Crystal & Space group & System & Theory & Electron effective mass m* [mₑ] \\
\hline
Zr$_{2}$Al$_{2}$BaO$_{8}$ & P$\bar{3}$, no. 147 & - & PBEsol & 0.54 \\
Mn$_{2}$Cl$_{2}$BrI & R3m, no. 160 & uniaxial strain ∥ [0001]: +1%, transverse dimensions constant & r2SCAN+rVV10 & 1.67 \\